First-principles data

| formula | symmetry | system | method | E$_{surf}$ [J/m^2] |
|---|---|---|---|---|
| tetragonal YbNi$_{2}$P$_{2}$(100) surface | I4/mmm, tetragonal | 9.6 Å film | r2SCAN meta-GGA | 1.57 |
| rhombohedral YScAl$_{2}$N$_{4}$(11$\bar{2}$0) surface | R3m, rhombohedral | 4.7 Å film | PET-OMat-S (machine-learned potential) | 2.01 |